First-principles data

P4_2/mnm GeO2(100) on a P3_121 BaZnO2(10-10) substrate, fit 2 was studied in r²SCAN+rVV10 with HSE06 band edges, where its valence band step from BaZnO2 to GeO2 equals -2.38 eV and its conduction band step from BaZnO2 to GeO2 equals -2.61 eV.
Ti5Si3 on ZnS(110) was studied in r²SCAN with HSE06 band edges (remark: this method failed a lab check: a barrier's change between two contacts on one III–V crystal; this method failed a lab check: a barrier's change between two nitrides or other such compounds on Si or Ge), where its electron Schottky barrier equals 1.18 eV and its hole Schottky barrier equals 2.18 eV.
TiTaC2 in R-3m was studied in r2SCAN meta-GGA, where its energy liberated by reaction with solid Al equals 0.13 eV per Al atom and its first-stage gravimetric Al uptake capacity equals 15.4 %.
The (010) surface of ZrTa2C2 in Immm was studied in r2SCAN meta-GGA, where its γ_surf equals 2.29 J m⁻².
Within r2SCAN meta-GGA, L10 CoNi(101) is found to have a vacuum work function of 5.00 eV.
I4/mmm Gd2BiO2(101) on top of Pmc2_1 AlGaN2(100) [wurtzite (11-20)] was studied in r²SCAN+rVV10 (remark: this method failed a lab check: work of separation), where its interface separation energy equals 1.79 J m⁻².
Fm-3m SrF2(111) on top of Pnma SrGd2O4(001) was studied in r²SCAN+rVV10, where its interface separation energy equals 0.855 J m⁻², its shortest interatomic distance across the interface equals 2.40 Å and its dipole potential step across the interface equals -0.0129 eV.
P2_1/m HfTe3(001) on top of P4/nmm WO3(001) was studied in r²SCAN+rVV10 (remark: this method failed a lab check: work of separation), where its interface separation energy equals 0.320 J m⁻².
BeZn2P2 in I-42d was studied in r2SCAN meta-GGA, where its total magnetic moment per atom equals 0.00 Bohr magnetons per atom.
I4_1/amd TiO2(112) on top of Cmc2_1 Ca3Ti2O7(100), fit 2 was studied in r²SCAN+rVV10, where its interface separation energy equals 1.50 J m⁻², its shortest interatomic distance across the interface equals 1.76 Å and its dipole potential step across the interface equals 4.13 eV.
Within LDA against the same mixture relaxed again, Zr9O10 in C2 (compare: mixture) is found to have an E(compound) − E(competing-phase mixture) in DFT-LDA of 28 meV per atom.
the InxGa1−xAs (x = 0.75)/In0.125Al0.875As0.4375Sb0.5625 heterojunction, coherently strained to (001)-oriented In0.75Al0.25As was studied in HSE06 + SOC, where its conduction band step from In0.75Ga0.25As to In0.125Al0.875As0.4375Sb0.5625 equals 1.16 eV, its valence band step from In0.125Al0.875As0.4375Sb0.5625 to In0.75Ga0.25As equals -0.0657 eV, its calculated band gap E_g of In0.75Ga0.25As equals 0.415 eV and its calculated band gap E_g of In0.125Al0.875As0.4375Sb0.5625 equals 1.51 eV.
P63/mmc BN(0001) on Fm-3m MgO(100) was studied in r²SCAN+rVV10 with HSE06 band edges, where its valence band step from MgO to BN equals -0.223 eV and its conduction band step from MgO to BN equals -1.40 eV.
Within r²SCAN+rVV10, Pm-3m LaZn(111) on top of P6_3mc AlN(0001)A, fit 2 is found to have a shortest interatomic distance across the interface of 2.36 Å and a dipole potential step across the interface of 0.473 eV.
Within HSE06 with spin-orbit coupling where it matters, at 300 K, tellurium(VI) oxide in P-31c is found to have a m*_DOS,e (HSE06) of 0.33 mₑ.
P6_3/mmc Zr3Al3C5(0001) on top of P6_3/mmc InGaO3(0001) was studied in r²SCAN+rVV10, where its shortest interatomic distance across the interface equals 1.74 Å and its dipole potential step across the interface equals -3.93 eV.